Computed values

According to rev-vdW-DF2//r2SCAN+rVV10, originally adsorbate-free Si(100) with buckled dimer rows in p(2×2) order, with 1.7 HF nm⁻² added by adsorption (1.18 nm² supercell) (remark: r2SCAN+rVV10 missed its lab check on level shifts) has a change in vacuum level on surface modification, aligned to the potential in the slab interior of 0.23 eV.
At the rev-vdW-DF2//r2SCAN+rVV10 level, hydroxylated monoclinic HfO2 (001) surface with 7.6 bridging OH/nm², after uptake of 0.9 HCl/nm² (1.05 nm² supercell) shows a change in vacuum level on surface modification, aligned to the potential in the slab interior of 0.06 eV.
According to r2SCAN+rVV10, structurally rearranged NH2- and NH-functionalized amorphous Si3N4 that has adsorbed 6.9 HF molecules per square nanometer (1.16 nm² supercell) (remark: a rebuilt layer, which a real surface needn't reach; one patch of a glass that a learned potential made) has a change in vacuum level on surface modification, aligned to the potential in the slab interior of 0.50 eV.
According to HSE06//r2SCAN+rVV10, initially bare amorphous Al2O3, after adsorbing 7.2 HF per nm² (1.11 nm² cell) (remark: a rebuilt layer, which a real surface needn't reach; one patch of a glass that a learned potential made) has a change in vacuum level on surface modification, aligned to the potential in the slab interior of 0.58 eV.